First-principles data

* rutile SnO2 in P42/mnm, N atom occupying an O lattice site, charge +3, spin 1, about C1 symmetry, nucleus: Sn with 6 O at 1.98 to 2.31 Å, 2.99 Å from the atom with the most spin: PBEsol on HSE06 geometries (remark: this charge is never the stable one; the isotropic part lacks core polarization) isotropic ¹¹⁹Sn hyperfine coupling constant A_iso -132 MHz, A_dip(¹¹⁹Sn) (A∥ = A_iso + 2A_dip) -10.5 MHz